Computed values

Q: What does PBEsol on HSE06 geometries give for a divacancy (V2) (v_Si–v_Si) in diamond cubic silicon (Fd-3m, #227) (charge +1, spin 1/2, about C2h symmetry, nucleus: Si with 3 Si at 2.36 to 2.44 Å, 3.7 Å from the atom with the most spin, mean of 4 alike) (remark: the ground state is unsure; not the lowest state that a search found)?
A: The site spin magnetisation (Voronoi-cell integration) is 0.019 electrons.

Q: What does r2SCAN + spin-orbit coupling give for NbNiTe5 (Cmcm) (r2SCAN structure, axes a < b < c) (remark: without dispersion, so weakly bound layers or chains may lie too far apart)?
A: The ballistic conductance per unit area across the (001) plane is 0.167 ×10¹⁵ S/m², the ballistic conductance per unit area across the (100) plane is 0.272 ×10¹⁵ S/m², the ballistic conductance per unit area across the (010) plane is 0.0616 ×10¹⁵ S/m², the ballistic conductance per unit area across the (110) plane is 0.264 ×10¹⁵ S/m², the ballistic conductance per unit area across the (101) plane is 0.269 ×10¹⁵ S/m² and the ballistic conductance per unit area across the (011) plane is 0.125 ×10¹⁵ S/m².

Task: estimate the HSE06 on r2SCAN geometries result for a Zn atom (bonded to 4 O; 3.25 Å from the defect) at an O vacancy holding one H (charge -1; as H on metal; the missing O was bonded to 3 In and 1 Zn; nearest metals In at 2.2 Å, In at 2.2 Å, Zn at 2.3 Å, In at 2.3 Å and Ga at 3.2 Å) in amorphous phase of In-Ga-Zn-O with 4:2:3 cation stoichiometry (remark: such values missed their lab check; a learned potential made the glass; it may ionize in a larger cell; metals trap two of the electrons, and in HSE06 such forms are almost never as stable as charge +1).
Answer: ⁶⁷Zn quadrupolar coupling constant C_Q 27.3 MHz

Task: estimate the scalar-relativistic CCSD(T) result for the isolated neutral Ti–Nb diatomic system (lowest electronic state found, spin-unrestricted) (remark: unlike r2SCAN's).
Answer: number of excess majority-spin electrons at a distance of 1.6 Å 3